Computed values

GGA-PBEsol gives the neutral point defect V_Ba in cubic ordered BaZr0.5Ti0.5O3 in Fm-3m (supercell size: 40 atoms) (remark: doubtful) a M_tot per cell of 0.423 μ_B and a largest single-site spin moment (m_max) of 0.019 μ_B.